Computed values

r²SCAN+rVV10 shifted to the HSE06 gap predicts that In(SeO3)Cl [Pbca] has an index of refraction along a at a wavelength of 589 nm of 2.01, an index of refraction for b-polarized light (589 nm) of 1.91 and a RI at 589 nm (along c) of 1.84.
r²SCAN shifted to the HSE06 gap gives AgTiO(PO4) (silver titanyl phosphate) [C2/c, monoclinic] a refractive index at 589 nm normal to the bc plane of 2.01, an index of refraction for b-polarized light (589 nm) of 2.09 and a RI at 589 nm (along c) of 2.35.
r²SCAN+rVV10 shifted to the HSE06 gap predicts that SnCuSbSe3 [P2_1/m, monoclinic] has an index of refraction for b-polarized light (589 nm) of 5.00, a refractive index at 589 nm normal to the bc plane of 4.39 and a RI at 589 nm (along c) of 4.38.
r²SCAN+rVV10 shifted to the HSE06 gap predicts that FrAlS2 [C2/c] has an index of refraction for b-polarized light (589 nm) of 1.96, a refractive index at 589 nm normal to the bc plane of 1.96 and a RI at 589 nm (along c) of 2.02.
r²SCAN shifted to the HSE06 gap gives Na3Am2B3O9 [Amm2, orthorhombic] an index of refraction along a at a wavelength of 589 nm of 1.75, an index of refraction for b-polarized light (589 nm) of 1.74 and a RI at 589 nm (along c) of 1.73.
r²SCAN shifted to the HSE06 gap predicts that Ra3P6O6N8 [P-3, trigonal] has a refractive index at 589 nm (E ⊥ c) of 1.90 and a RI at 589 nm (along c) of 1.89.
r²SCAN shifted to the HSE06 gap with spin–orbit coupling predicts that C2H5IN6PbS [P2_1/c, monoclinic] has a principal index of refraction at λ = 589 nm with vibration direction 32° from c of 2.08, an index of refraction for b-polarized light (589 nm) of 2.14 and a refractive index for 589 nm light polarised at an angle of 48° to the a-axis of 2.22.
r²SCAN shifted to the HSE06 gap predicts that RbScSn2F8 [P-1] has a refractive index at 589 nm for light polarized at 38° to b of 1.62, a refractive index for 589 nm light polarised at an angle of 42° to the a-axis of 1.68 and a refractive index (589 nm, nearly ⊥ ab plane) of 1.85.
r²SCAN+rVV10 shifted to the HSE06 gap gives SnRbCsTe3 [P-1, triclinic] a refractive index for 589 nm light polarised at an angle of 33° to the a-axis of 2.68, a refractive index at 589 nm for light polarized at 34° to b of 2.73 and a principal index of refraction at λ = 589 nm with vibration direction 50° from c of 2.93.
r²SCAN shifted to the HSE06 gap gives GaScMgS4 [Imma, orthorhombic] an index of refraction along a at a wavelength of 589 nm of 2.57, an index of refraction for b-polarized light (589 nm) of 2.65 and a RI at 589 nm (along c) of 2.60.
r²SCAN shifted to the HSE06 gap gives SrBiBF10 [P2_1/c, monoclinic] a refractive index for 589 nm light polarised at an angle of 29° to the a-axis of 1.46, a principal index of refraction at λ = 589 nm with vibration direction 28° from c of 1.47 and an index of refraction for b-polarized light (589 nm) of 1.48.
r²SCAN+rVV10 shifted to the HSE06 gap predicts that C17H14O6S [P-1, triclinic] has a refractive index for 589 nm light polarised at an angle of 44° to the a-axis of 1.60, a principal index of refraction at λ = 589 nm with vibration direction 43° from c of 1.90 and a refractive index at 589 nm for light polarized at 6° to b of 2.04.